Simulation summary

compound, system, method, remark, two-body interaction energy at 1.8 Å separation [eV], two-body interaction energy at 2 Å separation [eV]
an isolated pair of neutral Rh and W atoms, "lowest electronic state found, relative to the separate atoms", scalar-relativistic ωB97M-V, "not checked against measurements; lacks spin-orbit coupling, which matters here", -0.853, -2.679